Calculated properties

formula	space group	case	theory	remark	mean density of states in a window of roughly ±0.2 eV centred on E_F [states/eV per atom]
Pd6CuAl2 (001) surface	Fmmm	12.1 Å thick layer	r²SCAN+D3(BJ)	-	0.280
ZrInSn (001) surface	Cmcm	10.4 Å thick layer	r²SCAN+SOC	doubtful	0.437